Li2BiAsO6 (space group P4/m) / r2SCAN / ρ 5.992 g cm⁻³ / mean nearest-neighbor separation 1.966 Å / a-axis lattice constant 5.257 Å / c 3.948 Å / As-site bond length averaged over the 6 nearest neighbours 1.865 Å
Cd1 O6 Sc2 Zn2 (space group #160) / PBEsol / m$_{e}$* 0.31 m_0